TaNbMoS₅Se [P1, No. 1] was studied in rev-vdW-DF2 (remark: doubtful: it includes the strain energy of another functional's geometry), where its ΔE_mix vs. Cm Ta₂MoS₅Se and Cm Nb₂MoS₅Se equals -0.299 meV per atom.